Computed values

When WC-type CrC is calculated with r2SCAN, the wavelength of the reflectance dip is 470 nm and the reflectivity at the dip wavelength is 56 %.
When La4CuAg (P4/mmm, #123) is calculated with r2SCAN, the Im ε_inter at ħω = 0.5 eV is 38, the Im ε_inter at ħω = 0.75 eV is 44, the Im ε_inter at ħω = 1 eV is 33, the Im ε_inter at ħω = 1.25 eV is 32, the Im ε_inter at ħω = 1.5 eV is 29 and the Im ε_inter at ħω = 2 eV is 19.
When KPaOS2 (P4/mmm, #123) is calculated with r2SCAN, the electric field gradient Vzz at K is -0.09 ×10²¹ V/m², the ηQ(K) is 0.00, the magnitude of CQ(K) is 0.132 MHz, the maximum potassium nuclear quadrupole resonance (NQR) frequency is 0.066 MHz, the electric field gradient Vzz at Pa is -40.5 ×10²¹ V/m² and the ηQ(Pa) is 0.00.
We ran r2SCAN+rVV10 on C16H12BrNO (P-1, #2) and found that its computed energy gap is 2.92 eV.
When LaMgAg (P-6m2, #187) is calculated with r2SCAN, the Im ε_inter at ħω = 0.5 eV is 94, the Im ε_inter at ħω = 0.75 eV is 70, the Im ε_inter at ħω = 1 eV is 53, the Im ε_inter at ħω = 1.25 eV is 35, the Im ε_inter at ħω = 1.5 eV is 33 and the Im ε_inter at ħω = 2 eV is 11.
We ran r2SCAN on Ra2NiCoS4 (P4mm, #99) and found that its intraband plasma frequency is 0.74 eV, its RMS Fermi velocity is 1.71 ×10⁵ m/s, its product of resistivity and mean free path is 186 ×10⁻¹⁶ Ω m², its ωp,min is 0.46 eV, its largest principal plasma frequency is 0.84 eV and its product of resistivity and electron mean free path along the most favourable axis is 162 ×10⁻¹⁶ Ω m².
We ran r2SCAN+U on tetragonal RbCrF3 perovskite (I4/mcm, #140) and found that its electron density-of-states effective mass is 5.4 m_e, its conduction band effective density of states Nc at 300 K is 3.2e+20 per cm³, its separation between the lowest conduction band and the next one of the same spin is 0.02 eV, its hole effective mass mh* is 6.6 m_e, its density of states effective mass of holes is 14 m_e and its effective density of states for holes at T = 300 K is 1.3e+21 per cm³.
When Sr2Ag4Zn3Al (P-4m2) is calculated with r2SCAN, the density of states at the Fermi energy is 0.43 per eV per atom.
We ran r2SCAN on Nb6RhPd (I4/mmm) and found that its intraband plasma frequency is 4.33 eV, its RMS Fermi velocity is 3.41 ×10⁵ m/s, its product of resistivity and mean free path is 10.0 ×10⁻¹⁶ Ω m², its ωp,min is 3.69 eV, its largest principal plasma frequency is 4.62 eV and its product of resistivity and electron mean free path along the most favourable axis is 9.01 ×10⁻¹⁶ Ω m².
We ran r2SCAN on LiBi2InO6 (R3, #146) and found that its ΔE_hull is 69 meV/atom, its cohesive energy is 3.95 eV/atom, its mass density is 7.83 g/cm^3 and its formation energy E_f calculated with spin–orbit coupling (SOC) is -1.297 eV/atom.
When CsRb2Ag3P2 (R-3m, #166) is calculated with r2SCAN+rVV10, the ΔE_hull is 0.0 meV/atom, the cohesive energy is 2.79 eV/atom and the mass density is 5.02 g/cm^3.
When AgMnOSe (P4/nmm, #129) is calculated with r2SCAN, the wavelength of the reflectance dip is 630 nm and the reflectivity at the dip wavelength is 9 %.
We ran r2SCAN on Sr2YPt4Ga3 (P-4m2, #115) and found that its average Sr Bader charge is 1.42 e, its average Y Bader charge is 1.64 e, its average Pt Bader charge is -1.34 e and its average Ga Bader charge is 0.29 e.
We ran r2SCAN on Na3Rh3GeO8 (R-3m, #166) and found that its electron density-of-states effective mass is 2.1 m_e, its conduction band effective density of states Nc at 300 K is 7.6e+19 per cm³, its CB1–CB2 separation is 0.39 eV, its hole effective mass mh* is 3.3 m_e, its density of states effective mass of holes is 7.1 m_e and its effective density of states for holes at T = 300 K is 4.7e+20 per cm³.
We ran r2SCAN on Ca3Au2Si4 (C2/m, #12) and found that its Au 5d electron count per atom (filled states) is 9.6, its occupied Au 5d band center relative to the Fermi level is -5.55 eV, its Si 3p electron count per atom (filled states) is 3.5 and its occupied Si 3p band center relative to the Fermi level is -3.10 eV.
When NbFe4Ga (F-43m) is calculated with r2SCAN, the Ga 4p electron count per atom (filled states) is 2.7 and the occupied Ga 4p band center relative to the Fermi level is -3.74 eV.
When K3MoCl6 (P21/c, #14) is calculated with r2SCAN+U+rVV10, the band gap pressure coefficient is 30.4 meV/GPa, the computed dE_g/d ln V is -0.68 eV, the computed V(∂Eg^dir/∂V) is -0.78 eV, the normalized volume derivative of the magnetic moment, (V/M)(dM/dV) is 0.04 and the bulk modulus (K) is 22.4 GPa.
We ran r2SCAN+rVV10 on C8H8BrNO2 (P21/c, #14) and found that its electric field gradient Vzz at N is -9.79 ×10²¹ V/m², its ηQ(N) is 0.26, its magnitude of CQ(N) is 4.84 MHz, its maximum nitrogen nuclear quadrupole resonance (NQR) frequency is 3.95 MHz, its electric field gradient Vzz at Br is 73.2 ×10²¹ V/m² and its ηQ(Br) is 0.16.
When ScZnAl2 (Cmcm) is calculated with r2SCAN, the magnitude of CQ(Zn) is 4.89 MHz, the maximum zinc nuclear quadrupole resonance (NQR) frequency is 1.30 MHz, the electric field gradient Vzz at Al is -1.25 ×10²¹ V/m², the ηQ(Al) is 0.81, the magnitude of CQ(Al) is 4.43 MHz and the maximum aluminum nuclear quadrupole resonance (NQR) frequency is 1.21 MHz.
When Fe2(OH)3Cl (C2/m, #12) is calculated with r2SCAN+U, the average Bader volume of Fe is 10.3 Å³, the average Bader volume of O is 15.2 Å³, the average Bader volume of H is 2.6 Å³ and the average Bader volume of Cl is 28.1 Å³.
We ran r2SCAN+U on BaFe2(PO4)2 (P1) and found that its Pugh's ductility index (B/G) is 1.80, its speed of sound (longitudinal) is 5.39 km s⁻¹, its transverse sound velocity is 3.05 km s⁻¹, its Debye-averaged speed of sound is 3.39 km s⁻¹, its Debye temperature is 435 K and its κL,min is 1.2 W/m-K.
When Y2MgCu3 (P-3m1, #164) is calculated with r2SCAN, the Im ε_inter at ħω = 0.5 eV is 117, the Im ε_inter at ħω = 0.75 eV is 46, the Im ε_inter at ħω = 1 eV is 21, the Im ε_inter at ħω = 1.25 eV is 12, the Im ε_inter at ħω = 1.5 eV is 9.8 and the Im ε_inter at ħω = 2 eV is 9.0.
We ran r2SCAN+rVV10 on C2H2K2N8O5 (Pnna) and found that its N 2p electron count per atom (filled states) is 2.9, its N 2p-band center vs. VBM (occupied states) is -5.04 eV, its H 1s electron count per atom (filled states) is 0.4 and its H 1s-band center vs. VBM (occupied states) is -7.41 eV.
We ran r2SCAN+U+rVV10 on CuMnCl5 (C2/c, #15) and found that its net magnetization is 0.22 T.